Simulation summary

We ran r2SCAN with semicore states on an O atom (bonded to 2 In and 1 Zn at 2.03 to 2.07 Å) in reduced-density amorphous InGaZnO4 (ρ = 5.53 g cm⁻³) (defect-free, quenched sample 4) (remark: such values missed their lab check; a learned potential made the glass) and found that its quadrupole coupling C_Q of ¹⁷O is 4.94 MHz. When the first transition state in the aqueous cleavage of the Si-O bond of Si(OH)3-OH by water (3 further explicit waters, in pure water, associative path; at this point: Si-O forms) is calculated with ωB97M-V/SMD//B3LYP-D4, the Si-O Wiberg bond order (bond to the leaving group) is 0.68, the intrinsic atomic orbital charge on the central Si is 1.91 e, the intrinsic atomic orbital charge on the leaving O is -0.94 e and the Si-O Wiberg bond order (forming bond) is 0.22. When the reaction aniline → NHPh* + H* (by N-H scission) on bare Ta(110) (1.23 nm² cell, gas at 10 Pa) is calculated with transition-state theory on optB88-vdW//r2SCAN+rVV10 (remark: r2SCAN+rVV10 missed its lab check on sticking probabilities; with estimated vibrations), the log10 of the rate constant of the reaction from the adsorbed state in s⁻¹ (250 °C) is 7.3. When an O vacancy with added H near the interface of amorphous HfO2 on amorphous SiO2 (1.2 Å into the amorphous HfO2 from interface 1) is calculated with r²SCAN (remark: one site in one model; a metastable level in HSE06; the glass itself may hold the carrier; the passivant doesn't stay bonded at the defect; includes a wider rearrangement of the stack; the same calculation in HSE06 missed its lab check), the transition level above valence band of amorphous HfO2 (+3/+2) is 3.80 eV. We ran PBE0-D3(BJ) on the gas-phase reaction GaMe2(OMe) → GaHMe2 + HCHO (remark: not checked against measurements) and found that its reaction enthalpy at 298 K is 162.6 kJ/mol and its reaction entropy at 298 K and 1 bar is 149 J/(mol K). When the reaction Si2Cl6 → SiCl3* + SiCl3* on clean TiN(100) surface (1.16 nm² cell, gas at 10 Pa) is calculated with transition-state theory on optB88-vdW//r2SCAN+rVV10 (remark: r2SCAN+rVV10 missed its lab check on sticking probabilities; the adsorbed molecule has a nearly broken bond; the product can fall back, so it assumes a further step that takes 1 s; with estimated vibrations), the log10 of the net rate per site in s⁻¹, ignoring competing reactions (150 °C) is 0.5, the log10 of the net rate per site in s⁻¹, ignoring competing reactions (250 °C) is 0.3, the log10 of the net rate per site in s⁻¹, ignoring competing reactions (350 °C) is 0.2 and the log10 of the net rate per site in s⁻¹, ignoring competing reactions (450 °C) is 0.2. When one Ag atom on free-standing monolayer 1T-PtS2 with one S vacancy in the upper face is calculated with r2SCAN+rVV10 (remark: this method missed its lab check), the binding energy (at its deepest site, against the free atom, positive if bound) is 2.82 eV, the energy relative to the free atom (at the transition state for passing through) is 0.21 eV, the energy relative to bulk Ag (at its deepest site) is 0.35 eV, the energy relative to bulk Ag (at the transition state for passing through) is 3.38 eV, the energy relative to an adatom on the pristine sheet (at its deepest site) is -1.43 eV and the energy relative to an adatom on the pristine sheet (at the transition state for passing through) is 1.60 eV. When the reaction N-H* + Ru(tmm)(CO)3 → N-Ru(CO)3(tmm·H)* (Ru(tmm)(CO)3 = tricarbonyl(trimethylenemethane)ruthenium) at a full inhibitor layer of butanoic acid (bound by nPrCOOH + NH2* → C4H7O2* + NH3; 4.3 per nm²) on amorphous Si3N4 film surface with NH2 and NH site densities of 4.3 and 4.3 nm⁻², respectively (1.16 nm² cell) is calculated with HSE06-D3(BJ)//r2SCAN+rVV10 (remark: not checked against measurements; from a constrained structure, not a true saddle; its edge-sharing tetrahedra may be unusually reactive; one patch of a glass that a learned potential made; the slab has a lower form; the true top may be higher), the transition-state energy (relative to the separated reactants) is 2.11 eV, the activation barrier (from the adsorbed state) is 2.75 eV and the shift of the transition-state energy by the inhibitor (inhibited less uninhibited surface, each at its best site) is 1.76 eV.